When a 2D sheet of Fe2AsCl (space group P4mm) (2L) is calculated with PBE+D3(BJ), the average nearest-neighbour interatomic distance is 2.435 angstrom, the distance between the outermost atomic planes is 9.497 angstrom and the mean layer spacing is 6.034 angstrom. We ran PBE on a (001) film of MoNi (about 11 Å thick ({001} on the underlying tetragonal axes), with W for the outermost Mo) and found that its average nearest-neighbour interatomic distance is 2.517 angstrom, its distance between the outermost atomic planes is 9.219 angstrom and its shortest interatomic distance between a substituted site and the remainder of the film is 2.446 angstrom. We ran PBE+D3(BJ) on a 2D sheet of Ta2PdSe6 (space group C2/m) (2L) and found that its average nearest-neighbour interatomic distance is 2.534 angstrom, its distance between the outermost atomic planes is 9.996 angstrom and its mean layer spacing is 6.086 angstrom. When ordered In0.8Ga0.2P0.2As0.8(11-20) (space group R3m) (8.4 Å slab) is calculated with PBEsol, the average nearest-neighbour interatomic distance is 2.536 angstrom, the film thickness (nucleus to nucleus) is 7.116 angstrom and the minimum atomic pair distance r_min is 2.317 angstrom. We ran PBEsol on Co3Ge2(11-20) (space group P-6m2) (5.8 Å slab) and found that its average nearest-neighbour interatomic distance is 2.353 angstrom, its film thickness (nucleus to nucleus) is 4.275 angstrom and its minimum atomic pair distance r_min is 2.272 angstrom. When a 2D sheet of FeBr3 (iron(III) bromide) (space group R-3) (2L) is calculated with rev-vdW-DF2, the average nearest-neighbour interatomic distance is 2.531 angstrom, the distance between the outermost atomic planes is 9.073 angstrom and the mean layer spacing is 6.124 angstrom. When ordered Sc0.6In0.2Al0.2N(110) (space group I4mm) (8.8 Å slab) is calculated with LDA, the average nearest-neighbour interatomic distance is 2.096 angstrom, the film thickness (nucleus to nucleus) is 6.886 angstrom and the minimum atomic pair distance r_min is 1.961 angstrom. We ran PBE+D3(BJ) on a 2D sheet of TiS2 (titanium disulfide) (space group P-3m1) (2L) and found that its average nearest-neighbour interatomic distance is 2.413 angstrom, its distance between the outermost atomic planes is 8.455 angstrom and its mean layer spacing is 5.583 angstrom. When RuFe2Pd(110) (space group P4/mmm) (6.3 Å slab) is calculated with PBEsol (remark: not the ground state), the average nearest-neighbour interatomic distance is 2.508 angstrom, the film thickness (nucleus to nucleus) is 4.310 angstrom and the minimum atomic pair distance r_min is 2.446 angstrom. We ran PBEsol on a (010)-oriented surface of ZrGe2 (zirconium digermanide) (space group Cmcm) (7.4 Å slab) and found that its average nearest-neighbour interatomic distance is 2.711 angstrom, its film thickness (nucleus to nucleus) is 5.413 angstrom and its minimum atomic pair distance r_min is 2.674 angstrom. We ran PBEsol on MoGeSi(110) (space group I4mm) (4.6 Å slab) and found that its average nearest-neighbour interatomic distance is 2.517 angstrom, its film thickness (nucleus to nucleus) is 2.553 angstrom and its minimum atomic pair distance r_min is 2.468 angstrom. When a 2D sheet of Bi2Te3 (bismuth telluride) (space group R-3m) (2L) is calculated with PBE+D3(BJ), the average nearest-neighbour interatomic distance is 3.096 angstrom, the distance between the outermost atomic planes is 17.67 angstrom and the mean layer spacing is 10.13 angstrom. When rutile titanium dioxide(100) (11.5 Å slab) is calculated with r2SCAN, the average nearest-neighbour interatomic distance is 1.883 angstrom, the film thickness (nucleus to nucleus) is 11.11 angstrom and the minimum atomic pair distance r_min is 1.844 angstrom. We ran PBEsol on Hg2AsI(11-20) (space group R3m) (4.5 Å slab) and found that its average nearest-neighbour interatomic distance is 2.598 angstrom, its film thickness (nucleus to nucleus) is 3.208 angstrom and its minimum atomic pair distance r_min is 2.520 angstrom. When BaPbS2(11-20) (space group R-3m) (6.5 Å slab) is calculated with PBEsol, the average nearest-neighbour interatomic distance is 2.950 angstrom, the film thickness (nucleus to nucleus) is 4.436 angstrom and the minimum atomic pair distance r_min is 2.842 angstrom. When ordered Rb0.5Na0.5F(110) (space group P4/mmm) (10.6 Å slab) is calculated with r2SCAN, the average nearest-neighbour interatomic distance is 2.450 angstrom, the film thickness (nucleus to nucleus) is 8.363 angstrom and the minimum atomic pair distance r_min is 2.218 angstrom.